outward H diffusion at Mo(111), subsurface (up to 2.15 Å deep) → surface, most stable site of each, for the weakest-bound H at 15.5 atoms/nm² (8/cell), others still adsorbed
functional: BEEF-vdW on rescaled rev-vdW-DF2 geometries
remark: not checked against measurements; a lower route may have been missed
overall energy barrier without zero-point correction: 0.12 eV

hydroxylated m-HfO2(-111) (2.3 terminal OH nm⁻², 2.3 bridging OH nm⁻²), reaction O-H* + (O)2Hf(NEtMe)2* → (O)3Hf(NEtMe)* + HNEtMe (later ligand exchange; following O-H* + Hf(NEtMe)4 → O-Hf(NEtMe)3* + HNEtMe and then O-H* + O-Hf(NEtMe)3* → (O)2Hf(NEtMe)2* + HNEtMe; the grafted Hf is bonded to three O of the surface), 1.31 nm² supercell
functional: HSE06-D3(BJ)//r2SCAN+rVV10
remark: r2SCAN+rVV10 missed its lab check on barriers; a lower path may exist; the path ends above the lowest product, and the step's own rise may be far lower
overall energy barrier including desorption (largest rise from any state to a later one): 2.59 eV

YF3(010), ligand transfer F* + HCl → Cl* + HF, which hands Cl to a top Y atom (originally bonded to 8 F), 1.66 nm² cell
functional: HSE06-D3(BJ)//r2SCAN+rVV10
remark: r2SCAN+rVV10 missed its lab check on barriers; a lower path may exist; a more strongly bound state lies off this path
overall barrier including desorption (largest rise from any state to a later one): 0.49 eV

outward diffusion of N at the Si-terminated C49-TiSi2(021) surface, axes a < c < b, the most weakly bound atom of an adsorbed layer of 4.9 N atoms/nm² (4 per cell), with the others left on the surface, from its most stable site up to 2.37 Å deep to that on the surface
functional: RPBE on rescaled rev-vdW-DF2 geometries
remark: not checked against measurements; the real surface would probably be partly covered by its own adatoms
overall energy barrier without zero-point correction: 0.64 eV